DFT results

Crystal & Case & Method & Remark & Difference of the Ge 2p binding energy from that of gaseous GeH4 (the solid's counted from the valence band maximum of Ge, and the gas's from the vacuum level) [eV] \\
\hline
Al$_{2}$O$_{3}$/Ge(001) interface & mean line of the regular Ge atoms inside the Ge in a stack & HSE06 ΔSCF & one small model of the interface & -7.52 \\
HfO$_{2}$/Ge(001) interface & mean line of the regular Ge atoms inside the Ge in a stack & PBEsol ΔSCF on HSE06 geometries & one small model of the interface & -7.19 \\